| Formula | System | Functional | Remark | Result |
|---|---|---|---|---|
| reaction Ru(cymene)(chd)* + O* → Ru(cyclo[CH2CHCHCHCHCH])(cymene)* + OH* on Ru(0001) precovered with 5.0 O per nm² | 1.59 nm² cell, chd: 1,3-cyclohexadiene, cymene: p-cymene | harmonic transition-state theory on r²SCAN+rVV10//rev-vdW-DF2 | the same calculation in rev-vdW-DF2 missed its lab check on clean surfaces' barriers; may be too fast, as any rise to the separated fragments isn't counted | log10 of the forward rate constant in s⁻¹ (200 °C, per site at unit coverages) 0.1; log10 of the forward rate constant in s⁻¹ (300 °C, per site at unit coverages) 2.4; log10 of the forward rate constant in s⁻¹ (400 °C, per site at unit coverages) 4.1 |
| loss of the acetylacetonate ligand from Ir(acac)(CO)2* to give Ir(CO)2* + acac* on Ir(111) bearing 5.0 preadsorbed O per nm² | 1.61 nm² cell, acac: acetylacetonate | harmonic transition-state theory on rev-vdW-DF2 | this method missed its lab check on clean surfaces' barriers; only an estimate, as no saddle converged; may be too fast, as any rise to the separated fragments isn't counted | log10 of the forward rate constant in s⁻¹ (200 °C) 2.2; log10 of the forward rate constant in s⁻¹ (300 °C) 4.1; log10 of the forward rate constant in s⁻¹ (400 °C) 5.5; log10 of the reaction probability per collision from the gas (300 °C, if the layer doesn't block it) 0.0 |
| surface dissociation step CH3CHCH2* + * → CH3CHCH* + H* on Al/Ru-terminated RuAl(110) | - | harmonic transition-state theory on RPBE//rev-vdW-DF2 | - | log10 of the forward rate constant in s⁻¹ (200 °C) 11.3; log10 of the forward rate constant in s⁻¹ (300 °C) 11.6; log10 of the forward rate constant in s⁻¹ (400 °C) 11.9; log10 of the backward rate constant in s⁻¹ (300 °C, per site at unit coverages) 9.1; log10 of the reaction probability per collision from the gas (300 °C) -1.9 |
| reaction Mo(PF3)6* → Mo(PF3)5* + PF3* on Si-terminated tetragonal MoSi2(112) precovered with 1.8 PF3 per nm² | lateral cell area: 1.65 nm² | harmonic transition-state theory on RPBE//rev-vdW-DF2 | the layer rearranges into a lower form than its reference; counts from the reactant's rearranged layer; may be too fast, as any rise to the separated fragments isn't counted; the reactant is unbound in this method, so this means little | log10 of the forward rate constant in s⁻¹ (200 °C) -3.6; log10 of the forward rate constant in s⁻¹ (300 °C) -0.7; log10 of the forward rate constant in s⁻¹ (400 °C) 1.4 |
| bond-breaking step N2O* → N2* + oxygen adatom on rhodium (111) with a preadsorbed PF3 density of 3.0 nm⁻² | lateral cell area: 1.01 nm² | harmonic transition-state theory on r²SCAN+rVV10//rev-vdW-DF2 | the same calculation in rev-vdW-DF2 missed its lab check on clean surfaces' barriers; the slab's lower magnetic state isn't used | log10 of the forward rate constant in s⁻¹ (200 °C) 12.5; log10 of the forward rate constant in s⁻¹ (300 °C) 12.4; log10 of the forward rate constant in s⁻¹ (400 °C) 12.3; log10 of the backward rate constant in s⁻¹ (300 °C, per site at unit coverages) -12.1; log10 of the reaction probability per collision from the gas (300 °C, if the layer doesn't block it) 0.0 |
| the reaction N2H4* → 2 NH2* on Mo(110) precovered with 1.8 CH2CHCHCH2 per nm² | 1.12 nm² cell | harmonic transition-state theory on r²SCAN+rVV10//rev-vdW-DF2 | the same calculation in rev-vdW-DF2 missed its lab check on clean surfaces' barriers; the layer has a lower arrangement that the search missed | log10 of the forward rate constant in s⁻¹ (200 °C) 10.0; log10 of the forward rate constant in s⁻¹ (300 °C) 10.5; log10 of the forward rate constant in s⁻¹ (400 °C) 10.9; log10 of the backward rate constant in s⁻¹ (300 °C, per site at unit coverages) -19.1 |
| CO* → C* + O* on Hf/N-terminated HfN(100) | - | harmonic transition-state theory on RPBE//rev-vdW-DF2 | the barrier may be too low, as DFT didn't follow the whole path | log10 of the forward rate constant in s⁻¹ (200 °C) -1.4; log10 of the forward rate constant in s⁻¹ (300 °C) 0.9; log10 of the forward rate constant in s⁻¹ (400 °C) 2.4; log10 of the backward rate constant in s⁻¹ (300 °C, per site at unit coverages) 0.6; log10 of the reaction probability per collision from the gas (300 °C) -7.6 |
| reaction Cu(C2H5)* → Cu* + C2H5* on Al/Cu-terminated η2-CuAl(001) (axes b < c < a) | - | harmonic transition-state theory on rev-vdW-DF2 | this method missed its lab check on barriers | log10 of the forward rate constant in s⁻¹ (200 °C) 6.3; log10 of the forward rate constant in s⁻¹ (300 °C) 7.5; log10 of the forward rate constant in s⁻¹ (400 °C) 8.3; log10 of the backward rate constant in s⁻¹ (300 °C, per site at unit coverages) 7.7 |